{"compound": "reaction NiCp2* → Ni(cyclo[CCHCHCHCH])(Cp)* + H* on Al-terminated Ni2Al3(10-11)", "method": "harmonic transition-state theory on optB88-vdW//rev-vdW-DF2", "remark": "the same calculation in rev-vdW-DF2 missed its lab check on barriers", "log10 k_fwd (s⁻¹) at 200 °C": 0.6, "log10 k_fwd (s⁻¹) at 300 °C": 2.8, "log10 k_fwd (s⁻¹) at 400 °C": 4.4, "base-10 logarithm of the per-site reverse rate constant in s⁻¹ at 300 °C and unit coverages": -20.0, "log10 of the reactive uptake coefficient per gas-surface collision at T = 300 °C": 0.0}
{"compound": "reaction CH3OH* → CH3* + OH* on Ru(10-15) precovered with 1.8 PhEt per nm²", "system": "1.69 nm² cell, PhEt: ethylbenzene", "method": "harmonic transition-state theory on r2SCAN+rVV10//rev-vdW-DF2", "remark": "the same calculation in rev-vdW-DF2 missed its lab check on clean surfaces' barriers; only an estimate, as no saddle converged", "log10 k_fwd (s⁻¹) at 200 °C": -3.5, "log10 k_fwd (s⁻¹) at 300 °C": -0.6, "log10 k_fwd (s⁻¹) at 400 °C": 1.5, "base-10 logarithm of the per-site reverse rate constant in s⁻¹ at 300 °C and unit coverages": -14.6, "log10 of the reactive sticking probability at 300 °C, assuming no blocking by the layer": -10.1}
{"compound": "the reaction Al(N(CH3)2)(C2H5)* → Al(C2H5)* + N(CH3)2* on Al-terminated D023-ZrAl3(110)", "method": "harmonic transition-state theory on RPBE//rev-vdW-DF2", "log10 k_fwd (s⁻¹) at 200 °C": 7.9, "log10 k_fwd (s⁻¹) at 300 °C": 8.9, "log10 k_fwd (s⁻¹) at 400 °C": 9.6, "base-10 logarithm of the per-site reverse rate constant in s⁻¹ at 300 °C and unit coverages": 6.4}
{"compound": "the reaction H2* → 2 H* on Mo(110) precovered with 3.6 PF3 per nm²", "system": "1.12 nm² cell", "method": "harmonic transition-state theory on rev-vdW-DF2", "remark": "this method missed its lab check on clean surfaces' barriers; it may split as it lands", "log10 k_fwd (s⁻¹) at 200 °C": 12.4, "log10 k_fwd (s⁻¹) at 300 °C": 12.5, "log10 k_fwd (s⁻¹) at 400 °C": 12.6}
{"compound": "reaction Rh(MeCp)(chd)* → Rh(cyclo[C(CH2)CHCHCHCH])(chd)* + H* on Rh(111) precovered with 10.2 H per nm²", "system": "1.57 nm² cell, chd: 1,3-cyclohexadiene", "method": "harmonic transition-state theory on rev-vdW-DF2", "remark": "this method missed its lab check on clean surfaces' barriers; may be too fast, as any rise to the separated fragments isn't counted", "log10 k_fwd (s⁻¹) at 200 °C": 9.5, "log10 k_fwd (s⁻¹) at 300 °C": 10.0, "log10 k_fwd (s⁻¹) at 400 °C": 10.4}
{"compound": "the reaction MoOCl4* + SiI3* → MoOCl3* + SiClI3* on Si-terminated Mo5Si3(110)", "method": "harmonic transition-state theory on r2SCAN+rVV10//rev-vdW-DF2", "remark": "the same calculation in rev-vdW-DF2 missed its lab check on barriers; a much lower path may exist; the path's real top is probably higher; only an estimate, as no saddle converged", "base-10 logarithm of the per-site forward rate constant in s⁻¹ at 200 °C and unit coverages": -13.5, "base-10 logarithm of the per-site forward rate constant in s⁻¹ at 300 °C and unit coverages": -8.7, "base-10 logarithm of the per-site forward rate constant in s⁻¹ at 400 °C and unit coverages": -5.3}
{"compound": "elementary step RuH(PF3)4* → Ru(PF3)4* + H* at the Al/Ru-terminated (110) surface of RuAl", "method": "harmonic transition-state theory on RPBE//rev-vdW-DF2", "remark": "the barrier may be too low, as DFT didn't follow the whole path", "log10 k_fwd (s⁻¹) at 200 °C": 10.6, "log10 k_fwd (s⁻¹) at 300 °C": 11.0, "log10 k_fwd (s⁻¹) at 400 °C": 11.3, "base-10 logarithm of the per-site reverse rate constant in s⁻¹ at 300 °C and unit coverages": 6.8}
{"compound": "elementary reaction MoBr4* → MoBr3* + Br* on Si-terminated MoSi2(112) (tetragonal phase) at a preadsorbed Si coverage of 16.9 nm⁻²", "system": "surface cell area 1.24 nm²", "method": "harmonic transition-state theory on r2SCAN+rVV10//rev-vdW-DF2", "remark": "the same calculation in rev-vdW-DF2 missed its lab check on clean surfaces' barriers; the surface itself rearranges; the layer rearranges into a lower form than its reference; an adsorbed state may be short-lived; the layer has a lower arrangement that the search missed; the saddle has no imaginary mode on a rigid slab; counts from the reactant's rearranged layer; may be too fast, as any rise to the separated fragments isn't counted", "log10 k_fwd (s⁻¹) at 200 °C": 10.8, "log10 k_fwd (s⁻¹) at 300 °C": 11.2, "log10 k_fwd (s⁻¹) at 400 °C": 11.4}
{"compound": "H abstraction from adsorbed Cu(acac)2, giving Cu(CH3C(O)CHC(CH2)O)(acac)* and H*, on θ-CuAl2(001) (Al termination) bearing a CH3CH(CH2)CH3 precoverage of 1.6 nm⁻²", "system": "1.83 nm² cell, acac: acetylacetonate", "method": "harmonic transition-state theory on optB88-vdW//rev-vdW-DF2", "remark": "the same calculation in rev-vdW-DF2 missed its lab check on clean surfaces' barriers; the surface itself rearranges; a bond is so stretched that an adsorbate may be little more than its pieces; the layer rearranges into a lower form than its reference; an adsorbed state may be short-lived; it may split as it lands; counts from the reactant's rearranged layer; may be too fast, as any rise to the separated fragments isn't counted", "log10 k_fwd (s⁻¹) at 200 °C": 3.0, "log10 k_fwd (s⁻¹) at 300 °C": 4.5, "log10 k_fwd (s⁻¹) at 400 °C": 5.7}
{"compound": "the reaction HCOOH* → CHOH* + O* on Ir(211) precovered with 9.1 CO per nm²", "system": "1.09 nm² cell", "method": "harmonic transition-state theory on r2SCAN+rVV10//rev-vdW-DF2", "remark": "the same calculation in rev-vdW-DF2 missed its lab check on clean surfaces' barriers; the barrier may be too high, as the path starts above the reactants' lowest state", "log10 k_fwd (s⁻¹) at 200 °C": -2.6, "log10 k_fwd (s⁻¹) at 300 °C": 0.0, "log10 k_fwd (s⁻¹) at 400 °C": 1.9, "base-10 logarithm of the per-site reverse rate constant in s⁻¹ at 300 °C and unit coverages": 8.6, "log10 of the reactive sticking probability at 300 °C, assuming no blocking by the layer": -10.2}
{"compound": "the reaction Si2H6* → SiH3SiH2* + H* on Ru/Si-terminated CsCl-type RuSi(110) precovered with 14.4 Si per nm²", "system": "0.97 nm² cell", "method": "harmonic transition-state theory on r2SCAN+rVV10//rev-vdW-DF2", "remark": "the same calculation in rev-vdW-DF2 missed its lab check on clean surfaces' barriers", "log10 k_fwd (s⁻¹) at 200 °C": 5.4, "log10 k_fwd (s⁻¹) at 300 °C": 6.5, "log10 k_fwd (s⁻¹) at 400 °C": 7.3, "log10 of the reactive uptake coefficient per gas-surface collision at T = 300 °C": -5.9}
{"compound": "CoCl2* → CoCl* + Cl* on Co-precovered, Si-terminated CoSi2(111) (5.4 Co/nm²)", "system": "surface cell area 1.12 nm²", "method": "harmonic transition-state theory on optB88-vdW//rev-vdW-DF2", "remark": "the same calculation in rev-vdW-DF2 missed its lab check on clean surfaces' barriers", "log10 k_fwd (s⁻¹) at 200 °C": 8.0, "log10 k_fwd (s⁻¹) at 300 °C": 8.8, "log10 k_fwd (s⁻¹) at 400 °C": 9.4, "base-10 logarithm of the per-site reverse rate constant in s⁻¹ at 300 °C and unit coverages": 10.2, "log10 of the reactive uptake coefficient per gas-surface collision at T = 300 °C": 0.0}
{"compound": "cleavage of hydrogen from surface-bound CH3CH(CH3)NH, with CH3CH(CH3)N and H both staying adsorbed, on NiAl(100) terminated by aluminum", "method": "harmonic transition-state theory on optB88-vdW//rev-vdW-DF2", "remark": "the same calculation in rev-vdW-DF2 missed its lab check on barriers", "log10 k_fwd (s⁻¹) at 200 °C": 2.9, "log10 k_fwd (s⁻¹) at 300 °C": 4.8, "log10 k_fwd (s⁻¹) at 400 °C": 6.1, "base-10 logarithm of the per-site reverse rate constant in s⁻¹ at 300 °C and unit coverages": 4.4}
{"compound": "the reaction SiH3CH3* → SiH2CH3* + H* on Ni/Si-terminated NiSi(111) precovered with 1.9 (EtCp) per nm²", "system": "1.54 nm² cell", "method": "harmonic transition-state theory on optB88-vdW//rev-vdW-DF2", "remark": "the same calculation in rev-vdW-DF2 missed its lab check on clean surfaces' barriers; no saddle was found on the path", "log10 k_fwd (s⁻¹) at 200 °C": 12.9, "log10 k_fwd (s⁻¹) at 300 °C": 13.0, "log10 k_fwd (s⁻¹) at 400 °C": 13.1, "base-10 logarithm of the per-site reverse rate constant in s⁻¹ at 300 °C and unit coverages": 1.6}
{"compound": "the reaction Si3H8* → SiH3SiH2* + SiH3* on Co/Si-terminated CoSi(100) precovered with 13.7 Si per nm²", "system": "1.17 nm² cell", "method": "harmonic transition-state theory on RPBE//rev-vdW-DF2", "remark": "the reactant is unbound in this method, so this means little", "log10 k_fwd (s⁻¹) at 200 °C": -0.8, "log10 k_fwd (s⁻¹) at 300 °C": 1.5, "log10 k_fwd (s⁻¹) at 400 °C": 3.1}